{"formula": "the reaction RhF6* + Si* → RhF5* + SiF* on Rh(111) precovered with 9.9 Si per nm²", "case": "1.01 nm² cell", "xc": "harmonic transition-state theory on rev-vdW-DF2", "remark": "this method missed its lab check on clean surfaces' barriers; an adsorbed state may be short-lived; it may split as it lands; the surface itself rearranges; only an estimate, as no saddle converged; may be too fast, as any rise to the separated fragments isn't counted", "base-10 logarithm of the per-site forward rate constant in s⁻¹ at 200 °C and unit coverages": 5.5, "base-10 logarithm of the per-site forward rate constant in s⁻¹ at 300 °C and unit coverages": 6.7, "base-10 logarithm of the per-site forward rate constant in s⁻¹ at 400 °C and unit coverages": 7.6}
{"formula": "CaF2", "sg": "Fm-3m", "case": "interstitial O, in the lowest form on its migration path", "xc": "r²SCAN", "remark": "a rival form or path lies close; not checked against measurements", "relaxation volume ΔV_rel of the 0 charge state [Å³]": 8.7}